DFT results

* In3As2Sb (space group No. 44), -1% [100] uniaxial strain: DFT-PBE average volume per atom 31.7 Å3/atom
* Ge2ZrTiO6 (space group No. 99): DFT-PBEsol directional harmonic mean hole mass ⟨1/m_h*⟩⁻¹ 0.634 mₑ, relative total energy (Pmm2 phase taken as zero) -7.81 meV/atom
* w-boron arsenide, (0001)-plane biaxial strain: -2%: CHGNet 0.3.0 (machine-learned potential) elastic strain energy 8.272 meV/atom, average in-plane stress (tensile positive) -4.509 GPa
* HfGeSiS6 (space group No. 3): DFT-PBE average distance from the S site to its first coordination shell 2.236 angstrom